| compound | system | theory | remark | result |
|---|---|---|---|---|
| CHNCH* on Al/Ir-terminated IrAl(110) | - | RPBE//rev-vdW-DF2 | the same calculation in rev-vdW-DF2 missed its lab check | formation energy relative to CH4(g), NH3(g) and H2(g) 3.81 eV |
| an O vacancy near the interface of amorphous SiO2 on amorphous InGaZnO4 | 1.3 Å into the amorphous InGaZnO4 from interface 1, at a site bonded to 1 Ga + 2 In, Fermi level at the VBM of amorphous InGaZnO4, against O2 molecules | HISS | one site in one model; not checked against measurements | formation energy of the +1 charge state 1.38 eV |
| cyclo[C(CHC)CHCHCHCH] adsorbed on Ru(0001) precovered with 2.0 CN per nm² | supercell area of 1.02 nm² | r2SCAN+rVV10//rev-vdW-DF2 | the same calculation in rev-vdW-DF2 missed its lab check on clean surfaces | E_form using CH4 gas and H2 gas as references 6.28 eV; coverage-induced change in adsorption energy from the clean surface (positive if weaker) -0.01 eV |
| CNH2/C54-TiSi2(111) (Si-terminated) | - | RPBE//rev-vdW-DF2 | the same calculation in rev-vdW-DF2 missed its lab check | formation energy relative to CH4(g), NH3(g) and H2(g) 2.55 eV |
| Mo(CH2CHCH2)(CO)2_ads on molybdenum (321) | - | r2SCAN+rVV10//rev-vdW-DF2 | the same calculation in rev-vdW-DF2 missed its lab check | energy of formation from Mo(s), CH4(g), H2O(g) and H2(g) 2.53 eV |
| NH2NH_ads on iridium (211) | - | rev-vdW-DF2 | this method missed its lab check | E_form using NH3 gas and H2 gas as references 0.06 eV |
| CH3C(CH3)CH3 on Al-terminated RuAl(100) | - | optB88-vdW//rev-vdW-DF2 | the same calculation in rev-vdW-DF2 missed its lab check | E_form using CH4 gas and H2 gas as references 1.76 eV |
| H adatom on SiCl-precovered, Si-terminated CoSi2(111) (5.4 SiCl per nm²) | supercell area of 1.12 nm² | rev-vdW-DF2 | this method missed its lab check on clean surfaces | formation energy relative to H2(g) -0.17 eV; coverage-induced change in adsorption energy from the clean surface (positive if weaker) 0.18 eV |
| nitrogen substituting for oxygen in amorphous InGaZnO4 with a low density of 5.24 g/cm³ | O site originally coordinated by two Zn (2.02, 2.04 Å) and two In (2.22, 2.23 Å), Fermi level at the CBM, relative to ½N2 and ½O2 | HSE06 (relaxed in HSE06) | a learned potential made the glass; not checked against measurements, and a related check on crystals missed; one site in one model; includes a lasting rearrangement of the glass | energy required to form the defect in charge state +1 5.77 eV |
| O_i in a-In-Ga-O (In:Ga = 3:1) | at a site where it rests at charge 0 as a peroxide ion, with O bonded to In at 2.11 Å, In at 2.13 Å, and O bonded to In at 2.12 Å, Ga at 2.14 Å, Fermi level at the conduction band minimum, against ½O2 | r²SCAN | a learned potential made the glass; not checked against measurements, and a related check on crystals missed; a single hole may be bound too weakly; one site in one model | energy required to form the defect in charge state -1 0.61 eV |
| interstitial O in amorphous Ga-Zn oxide (Ga:Zn = 1:5) | at a site where it rests at charge 0 as a peroxide ion, with O bonded to Zn at 1.93 Å, Zn at 1.95 Å, and O bonded to Zn at 1.95 Å, Ga at 1.98 Å, Fermi level at the conduction band minimum, against ½O2 | HSE06 | a learned potential made the glass; not checked against measurements, and a related check on crystals missed; a single hole may be bound too weakly; one site in one model | energy required to form the defect in charge state -1 0.42 eV |
| fluorine substituting for oxygen in amorphous indium gallium zinc oxide (In:Ga:Zn = 3:2:1) | average over sites, Fermi energy at the conduction band bottom, with respect to ½F2 and ½O2 | r²SCAN | a learned potential made the glass; not checked against measurements; some of its traps are shallow in r2SCAN, and may ionise in a larger cell | energy required to form the defect in charge state -1 0.76 eV |